When Hf on Al's site next to Zr on Al's site in α-Al2O3 (space group R-3c) (charge 0) is calculated with DFT (r2SCAN) (remark: such values missed their lab check), the initial-state EB(defective) − EB(pristine) for O 1s, averaged over 3 atoms 1.7 Å from the defect center is -0.03 eV, the mean O 1s BE shift vs. defect-free bulk in the initial-state approximation (3 atoms 2.9 Å from the defect centre, lower-valued of 2 groups at this distance) is -0.13 eV, the initial-state ΔEB(O 1s) w.r.t. perfect crystal (avg. of 3 atoms at r = 2.9 Å from defect center, higher-valued of 2 site types at this r) is 0.00 eV, the initial-state EB(defective) − EB(pristine) for O 1s, averaged over 2 atoms 4.6 Å from the defect center is 0.07 eV and the initial-state EB(defective) − EB(pristine) for O 1s, averaged over 3 atoms 5.9 Å from the defect center is 0.08 eV.
When an ordered monolayer of C6H6O (R-OH → RO* + ½ H2, R = phenyl) on adsorbate-free Ir(111) surface (5.24 molecules per nm², 2 per cell) is calculated with rev-vdW-DF2 (remark: this kind of calculation missed its lab check; such changes were mostly too negative), the work function difference (coated minus uncoated) is -1.55 eV.
We ran RPBE ΔSCF on r2SCAN+rVV10 geometries on a C atom (in C5H5; bonded to H and 2 C, and to Rh of the surface; one of 5 alike) of reacted RuCp2 (split into C5H5Ru (on Rh) and C5H5 (on Rh)) on bare Rh(111) slab (coverage 1.01 per nm²) (remark: not checked against measurements; other products may be lower) and found that its vacuum-referenced C 1s binding-energy shift (work function of the adsorbate-free surface added) vs. C bonded to H, 2 C and Ru in gas-phase bis(cyclopentadienyl)ruthenium is -0.85 eV.
We ran harmonic transition-state theory on RPBE//rev-vdW-DF2 on the reaction Si2H6* → 2 SiH3* on Ni-terminated δ-Ni2Si(100) (axes b < a < c) precovered with 2.9 PF3 per nm² (1.05 nm² cell) (remark: the layer rearranges into a higher form than its reference, and a lower one may exist; it may split as it lands; the barrier may be too high, as the path starts above the reactants' lowest state; the saddle has no imaginary mode on a rigid slab; the barrier may be too low, as DFT didn't follow the whole path; an earlier saddle may be higher) and found that its log₁₀ of the forward rate constant kf (s⁻¹) at 200 °C is 1.9, its log₁₀ of the forward rate constant kf (s⁻¹) at 300 °C is 3.8 and its log₁₀ of the forward rate constant kf (s⁻¹) at 400 °C is 5.2.
We ran TASK on r2SCAN+rVV10 geometries on Te-doped 2H-WS2 (P63/mmc, 6.25% of S sites substituted, 2.3×10²¹ cm⁻³) (bulk layered crystal, periodic array of neutral dopants, at the undoped r2SCAN+rVV10 lattice, no spin-orbit coupling) (remark: not checked against measurements) and found that its Ec(0.25 of K→H) − E_CBM in the undoped host is 0.022 eV and its shift on doping of the conduction valley located 0.25 of the way from K to H relative to the conduction band minimum is 0.175 eV.
We ran r2SCAN ΔSCF on r2SCAN+rVV10 geometries on a Si atom (bonded to 2 H, and to O of the surface) of intact adsorbed SiH2 on (101) face of alpha-cristobalite SiO2 with 2.4 O-bound trimethylsilyl groups and 2.4 OH groups per square nanometre (coverage 0.61 per nm²) (remark: not checked against measurements; one of several forms of this termination; at best metastable, as a reacted form is lower) and found that its Si 2p3/2 XPS peak shift in binding energy, referenced to Si with 2 bonded H neighbours in SiH2 vapour is -3.22 eV, its Si 2p3/2 BE shift, initial-state part (reference: Si bonded to 2 H in gas-phase SiH2) is -1.48 eV and its screening term in ΔEB(Si 2p3/2) relative to Si bound to 2 H in SiH2(g) is -1.74 eV.
When the breaking of the Si–N bond by two molecules of aqueous HF in a SiH(OH)2-NHSiH3 cluster representing silicon nitride (3 further explicit waters, etchant at 1 mol/L, its parts already together, associative path) is calculated with LC-ωPBE-D3(BJ)/SMD//B3LYP-D4 (remark: this method missed its lab check; the change with temperature is unreliable; ωB97M-V's Si-N barriers are far below those from measured etch rates), the base-10 logarithm of the per-bond Eyring rate in s⁻¹ at 80 °C and a pre-associated etchant concentration of 1 mol L⁻¹ is 4.2.
When the H adatom on Cl-precovered, Al-terminated Al3Ti(110) (11.4 Cl/nm²) (1.4 nm² cell) is calculated with RPBE//rev-vdW-DF2 (remark: the same calculation in rev-vdW-DF2 missed its lab check on clean surfaces; the surface itself rearranges; the layer rearranges into a lower form than its reference; an adsorbed state may be short-lived; the layer has a lower arrangement that the search missed; may include a further rebuilding of the surface), the reaction energy of formation from gaseous H2 is -0.12 eV and the change in adsorption energy relative to the clean surface (positive = weaker binding) is -0.14 eV.
When a zirconium substitutional on aluminum in AlN (charge +1) is calculated with r2SCAN + T-matrix (remark: not checked against measurements; the defect's scattering is probably a little low; a charged defect's resonance can depend on the cell's size), the lowest resonance frequency of phonon scattering from scattering phase shifts, sharp and broad resonances alike is 4.1 THz.
We ran DFT (r2SCAN) on W on Sc's site in cubic Sc2O3 (space group Ia-3) (on the 8a site with 6 O neighbours at a mean 2.12 Å) and found that its net atomic charge of W from Bader analysis, defect charge state -2 is 1.30 e.
When an indium substitutional on titanium in Ti2AlC (space group P63/mmc) is calculated with DFT (r2SCAN) (remark: not checked against measurements), the dissolution energy of In with elemental bulk In and Ti as reference states is 3.35 eV.
We ran hybrid DFT (HSE06) on a beryllium substitutional on gallium complexed with a calcium substitutional on gallium in GaN (net spin 0 μB at charge 0 and 1 μB at charge -1) (remark: the carrier changes its orbital on the way; one vibration describes it poorly; such barriers missed their lab check, and real ones can be far lower) and found that its ΔEb for hole capture, q = -1 (classical, from potential energy curves along the configuration coordinate) is 0.39 eV.
When thermal atomic layer deposition of CoSi2 from Co2(CO)8 followed by Si3H8 on the mixed Co/Si-terminated CoSi2(110) surface (doses: 10 Pa for 2 s then 100 Pa for 10 s, with 5 s purges) is calculated with a mean-field microkinetic model on optB88-vdW//rev-vdW-DF2 (worse than guessing on published processes) (remark: this model missed its lab check; growth from the precursor alone may be false; the model has no sink for the precursor's carbon, so any that stays limits growth; unlimited, CVD-like growth from an endless supply of gas, with solid C favoured; the amount may depend on the film's assumed reach), the net growth per cycle (GPC) of Co at 200 °C is 34 atoms/nm², the net growth per cycle (GPC) of Si at 200 °C is 68 atoms/nm², the net growth per cycle (GPC) of Co at 300 °C is 72 atoms/nm², the net growth per cycle (GPC) of Si at 300 °C is 140 atoms/nm², the net growth per cycle (GPC) of Co at 400 °C is 290 atoms/nm² and the net growth per cycle (GPC) of Si at 400 °C is 580 atoms/nm².
We ran transition-state theory on r2SCAN on r2SCAN+rVV10 geometries on one Kr atom in Si22C22O33H66 model of organosilicate glass (SiCOH) with a methyl-to-silicon ratio of 1 (remark: not checked against measurements; the glass is a bond-switching model; uncertain by an order of magnitude or more; a real film may be far more permeable; in some cells the gas only turns or shifts at the saddle, or the top is approximate, as no saddle converged, or what the saddle joins is unconfirmed, or the barrier is only a lower bound for its path, or one of the path's saddles is unconfirmed, so the barrier may be too low) and found that its dilute-gas permeability at 25 °C (log10 of the value in mol/(m s Pa), median of 5 cells) is -24.0, its dilute-gas permeability at 200 °C (log10 of the value in mol/(m s Pa), median of 5 cells) is -20.3 and its dilute-gas permeability at 400 °C (log10 of the value in mol/(m s Pa), median of 5 cells) is -18.4.
We ran optB88-vdW//rev-vdW-DF2 on SiH3SiH2 adsorbed on Si-terminated NiSi2(111) precovered with 15.6 Ni per nm² (1.15 nm² cell) (remark: the same calculation in rev-vdW-DF2 missed its lab check on clean surfaces) and found that its E_form using SiH4 gas and H2 gas as references is -2.03 eV and its change in adsorption energy relative to the clean surface (positive = weaker binding) is -1.29 eV.
When nickel impurity atoms dissolved in ZrSi2 (space group Cmcm) (rich limits set by the pure elements or spontaneous vacancies, ignoring other compounds) is calculated with RPBE on r2SCAN geometries (remark: not checked against measurements), the equilibrium Ea for interstitial diffusion from the ground-state site, Zr-rich is 2.90 eV and the equilibrium Ea for interstitial diffusion from the ground-state site, Si-rich is 2.88 eV.